First-principles data

1. CsZnUS3 in Cmcm, no. 63: r2SCAN+rVV10 U magnetic moment 2.62 Bohr magnetons
2. CrFeNi6 in P4/mmm, no. 123: r2SCAN Cr magnetic moment 2.66 Bohr magnetons, Fe magnetic moment 3.21 Bohr magnetons
3. KNa2NpI6 in R3, no. 146: r2SCAN+rVV10 Np magnetic moment 3.86 Bohr magnetons
4. Cs2Pa2PuTe6 in C2/m: r2SCAN+rVV10 Pa magnetic moment 1.21 Bohr magnetons, Pu magnetic moment 5.26 Bohr magnetons
5. Y4MgCu in F-43m: r2SCAN Mg magnetic moment 0.04 Bohr magnetons
6. Co2NiPd6 in C2/m, no. 12: r2SCAN Co magnetic moment 2.26 Bohr magnetons, Ni magnetic moment 1.10 Bohr magnetons
7. CsEuBr3 in Pnma, no. 62: r2SCAN+rVV10 Eu magnetic moment 6.89 Bohr magnetons
8. GdInF6 in Fm-3m, no. 225: r2SCAN Gd magnetic moment 6.84 Bohr magnetons
9. Yb2V2O7 pyrochlore: r2SCAN+U Yb magnetic moment 0.88 Bohr magnetons, V magnetic moment -0.82 Bohr magnetons
10. (NH4)2Ni(H2P2O7)2·2H2O in P-1, no. 2: r2SCAN+U+rVV10 Ni magnetic moment 1.74 Bohr magnetons
11. CuMn2Te4 in Fd-3m, no. 227: r2SCAN+rVV10 Cu magnetic moment -0.11 Bohr magnetons, Mn magnetic moment 3.91 Bohr magnetons, Te magnetic moment -0.13 Bohr magnetons
12. Cu4FeS4 in I-42m, no. 121: r2SCAN Fe magnetic moment 3.21 Bohr magnetons, S magnetic moment 0.08 Bohr magnetons
13. Eu2MgTcO6 in C2/m: r2SCAN Eu magnetic moment 6.28 Bohr magnetons, Tc magnetic moment 1.25 Bohr magnetons
14. Rh2NiGa in Fm-3m, no. 225: r2SCAN Rh magnetic moment 0.56 Bohr magnetons, Ni magnetic moment 1.10 Bohr magnetons
15. ZrMnSb2 in P-3m1, no. 164: r2SCAN Zr magnetic moment 0.16 Bohr magnetons, Mn magnetic moment 4.02 Bohr magnetons, Sb magnetic moment -0.07 Bohr magnetons
16. Ni3Zn in Pm-3m, no. 221: r2SCAN Ni magnetic moment 0.54 Bohr magnetons
17. CaLa2Zn in P4mm, no. 99: r2SCAN Zn magnetic moment -0.03 Bohr magnetons
18. Rb3NpCl7 in Cm, no. 8: r2SCAN+rVV10 Np magnetic moment 2.87 Bohr magnetons
19. WFe2 Laves phase: r2SCAN W magnetic moment 0.11 Bohr magnetons
20. C24H32N10NiO10 in P-1: r2SCAN+rVV10 Ni magnetic moment 1.66 Bohr magnetons
21. MnGe6Se8 in R-3, no. 148: r2SCAN+rVV10 Mn magnetic moment 3.46 Bohr magnetons
22. NaIn2PuI6 in R3: r2SCAN+rVV10 Pu magnetic moment 4.92 Bohr magnetons
23. Cs2CrS3 in Cmce, no. 64: r2SCAN+rVV10 Cr magnetic moment 1.80 Bohr magnetons
24. BaPuF6 in Fm-3m: r2SCAN Pu magnetic moment 3.56 Bohr magnetons
25. V4MoS8 in P63/mmc, no. 194: r2SCAN Mo magnetic moment 1.33 Bohr magnetons
26. Sr4GeP in P4/mmm: r2SCAN Sr magnetic moment 0.04 Bohr magnetons
27. Ba2AgNi3F12 in C2/m, no. 12: r2SCAN+U Ag magnetic moment -0.55 Bohr magnetons
28. Mg30CoHfO32 in P4/mmm: r2SCAN+U Co magnetic moment 1.84 Bohr magnetons, Hf magnetic moment 0.32 Bohr magnetons
29. ScFe4In in F-43m: r2SCAN Sc magnetic moment -0.47 Bohr magnetons, Fe magnetic moment 2.71 Bohr magnetons, In magnetic moment -0.09 Bohr magnetons
30. Ti2Co in I4/mmm, no. 139: r2SCAN Ti magnetic moment -0.19 Bohr magnetons, Co magnetic moment 1.27 Bohr magnetons
31. C14H12CoN8 in P-1, no. 2: r2SCAN+rVV10 Co magnetic moment 2.40 Bohr magnetons
32. Gd3InN in Pm-3m, no. 221: r2SCAN Gd magnetic moment 7.02 Bohr magnetons, In magnetic moment -0.20 Bohr magnetons, N magnetic moment -0.16 Bohr magnetons